{"compound": "ordered InTe0.5Se0.5", "space_group": "P3m1, trigonal", "system": "2D form, number of layers: 3", "method": "SCAN", "calculated Eg [eV]": 0.9}